* PbO, two-dimensional structure, uniaxial strain of +6% in the sheet plane, transverse to the shortest primitive vector: DFT (PBE) mean NN distance 2.326 Å, thickness d from the bottommost to the topmost atom 2.363 Å, shortest O–neighbor distance in the first coordination shell 2.326 Å, maximum distance from O to its first-shell neighbors 2.398 Å, transverse in-plane strain ε_trans -5.462 %
* ordered WS0.5Se1.5 [P3m1, No. 156], uniaxially strained by -1.5% along [1-100], zero transverse strain: PBE+D3(BJ) mean NN distance 2.484 Å, shortest S–neighbor distance in the first coordination shell 2.407 Å, maximum distance from S to its first-shell neighbors 2.417 Å
* GeSi2C2Sn [Cm], +1.5% biaxial strain in the (100) plane, other dimensions held: DFT (PBE) mean NN distance 2.051 Å, shortest Si–neighbor distance in the first coordination shell 1.915 Å, maximum distance from Si to its first-shell neighbors 2.058 Å
* In2Al3N5 [R-3m], +2.4% biaxial strain in the (0001) plane, other dimensions held: DFT (PBE) mean NN distance 2.166 Å, shortest N–neighbor distance in the first coordination shell 2.121 Å, maximum distance from N to its first-shell neighbors 2.330 Å
* ordered PdGe0.5Si0.5 [P2_1, No. 4], same cell size and shape as Ni2GeSi: DFT (PBEsol) mean NN distance 2.403 Å, mean Pd-site bond distance (CN = 13) 2.620 Å
* Ta2WC3 [C2/m, No. 12], uniaxially strained by +2.4% along [010], zero transverse strain: DFT (PBEsol) mean NN distance 2.196 Å, shortest Ta–neighbor distance in the first coordination shell 2.194 Å, maximum distance from Ta to its first-shell neighbors 2.243 Å
* wurtzite MgTe, +4.5% equibiaxial strain in (10-10), other strain components zero: DFT (PBEsol) mean NN distance 2.850 Å, shortest Te–neighbor distance in the first coordination shell 2.850 Å, maximum distance from Te to its first-shell neighbors 2.893 Å
* Pb3Zr2O7 [I4/mmm, No. 139], same cell size and shape as Ba3Zr2O7: DFT (PBEsol) mean NN distance 2.240 Å, first-shell ⟨d⟩ at the Pb site 2.921 Å
* TiSSe, sheet: DFT (PBE) mean NN distance 2.473 Å, thickness d from the bottommost to the topmost atom 3.192 Å, unit-cell parameter a 3.468 Å, lattice constant b 6.016 Å, mean Ti-site bond distance (CN = 6) 2.497 Å
* TiN, uniaxially strained by +2% along [001], zero transverse strain: DFT (PBEsol) mean NN distance 2.103 Å, shortest Ti–neighbor distance in the first coordination shell 2.103 Å, maximum distance from Ti to its first-shell neighbors 2.145 Å
* Li2AuP [P63/mmc], +2.4% biaxial strain in the (0001) plane, other dimensions held: DFT (PBEsol) mean NN distance 2.530 Å, shortest Au–neighbor distance in the first coordination shell 2.502 Å, maximum distance from Au to its first-shell neighbors 2.502 Å
* HgPSe3 [C2/m], +2% biaxial strain in the (001) plane, other dimensions held: PBE+D3(BJ) mean NN distance 2.332 Å, shortest Se–neighbor distance in the first coordination shell 2.204 Å, maximum distance from Se to its first-shell neighbors 2.221 Å
* RuCo7 [Amm2, No. 38], uniaxially strained by +2% along [010], zero transverse strain: DFT (PBE) mean NN distance 2.484 Å, shortest Ru–neighbor distance in the first coordination shell 2.530 Å, maximum distance from Ru to its first-shell neighbors 2.574 Å
* Al5BN6 [R3, No. 146], uniaxially strained by +2.4% along [0001], zero transverse strain: DFT (PBEsol) mean NN distance 1.772 Å, shortest B–neighbor distance in the first coordination shell 1.647 Å, maximum distance from B to its first-shell neighbors 1.695 Å
* ordered Hf0.2Ti0.8N [I4/m, No. 87], uniaxially strained by +3% along [001], zero transverse strain: r2SCAN meta-GGA mean NN distance 2.111 Å, shortest Ti–neighbor distance in the first coordination shell 2.097 Å, maximum distance from Ti to its first-shell neighbors 2.222 Å
* CoCl2, two-dimensional structure: DFT (PBEsol) mean NN distance 2.383 Å, thickness d from the bottommost to the topmost atom 2.685 Å, unit-cell parameter a 3.409 Å, mean Cl-site bond distance (CN = 3) 2.383 Å
* ordered InP0.5Sb0.5 [P-4m2, No. 115], +2.4% shear deformation between [100] and [001]: DFT (PBEsol) mean NN distance 2.637 Å, shortest P–neighbor distance in the first coordination shell 2.592 Å, maximum distance from P to its first-shell neighbors 2.604 Å
* BaAgAs [P6_3/mmc, No. 194], same cell size and shape as SrAgAs: DFT (PBE) mean NN distance 2.887 Å, mean Ba-site bond distance (CN = 12) 3.383 Å
* HCrO2 [Pm, No. 6], uniaxially strained by +2.4% along [001], zero transverse strain: DFT (PBEsol) mean NN distance 1.385 Å, shortest Cr–neighbor distance in the first coordination shell 1.967 Å, maximum distance from Cr to its first-shell neighbors 2.005 Å
* Bi2Se3, two-dimensional structure: DFT (PBEsol) mean NN distance 2.885 Å, thickness d from the bottommost to the topmost atom 6.986 Å, unit-cell parameter a 4.107 Å, first-shell ⟨d⟩ at the Se site 2.948 Å
* Pb2MgS2Se [P-3m1], on the lattice of Pb2CdS2Se: DFT (PBEsol) mean NN distance 2.858 Å, mean Mg-site bond distance (CN = 6) 2.725 Å
* LaAgSeTe [P2_1/c, No. 14], same cell size and shape as LaAgSTe: DFT (PBE) mean NN distance 2.751 Å, first-shell ⟨d⟩ at the Se site 2.627 Å
* CdSe [P3_221, No. 154], same cell size and shape as HgSe: PBE+D3(BJ) mean NN distance 2.687 Å, mean Cd-site bond distance (CN = 2) 2.687 Å
* L21 TiZr2Al, same cell size and shape as HfZr2Al: DFT (PBE) mean NN distance 3.004 Å, mean Ti-site bond distance (CN = 8) 3.004 Å
* La3Sc2InN6 [P3m1, No. 156], same cell size and shape as Y3Sc2InN6: DFT (PBE) mean NN distance 2.330 Å, mean La-site bond distance (CN = 6) 2.480 Å
* W2In2PC [Amm2, No. 38], same cell size and shape as W2In2BC: DFT (PBEsol) mean NN distance 2.346 Å, mean P-site bond distance (CN = 2) 2.335 Å
* CdTeMoO6, two-dimensional structure, uniaxial strain of +3% in the sheet plane, transverse to the shortest primitive vector: r2SCAN meta-GGA mean NN distance 1.863 Å, thickness d from the bottommost to the topmost atom 7.846 Å, shortest O–neighbor distance in the first coordination shell 1.708 Å, maximum distance from O to its first-shell neighbors 1.886 Å, transverse in-plane strain ε_trans -2.169 %
* InGaSe2, sheet, on the lattice of InGaS2: DFT (PBEsol) mean NN distance 2.514 Å, thickness d from the bottommost to the topmost atom 5.252 Å, mean Se-site bond distance (CN = 3) 2.514 Å
* KCdF3 [Pm-3m], on the lattice of KZnF3: DFT (PBEsol) mean NN distance 2.194 Å, mean Cd-site bond distance (CN = 6) 2.026 Å
* VMnN [I4_1md, No. 109], uniaxially strained by +4.5% along [100], zero transverse strain: DFT (PBE) (remark: doubtful) mean NN distance 1.928 Å, shortest Mn–neighbor distance in the first coordination shell 1.952 Å, maximum distance from Mn to its first-shell neighbors 2.079 Å
* WMo3Te8 [Pmm2], +2% uniaxial strain along [001], other dimensions held: rev-vdW-DF2 mean NN distance 2.736 Å, shortest Te–neighbor distance in the first coordination shell 2.735 Å, maximum distance from Te to its first-shell neighbors 2.750 Å
* Ti3SnO8 [C2/m, No. 12], +2.4% equibiaxial strain in (001), other strain components zero: DFT-LDA mean NN distance 1.973 Å, shortest Sn–neighbor distance in the first coordination shell 2.061 Å, maximum distance from Sn to its first-shell neighbors 2.080 Å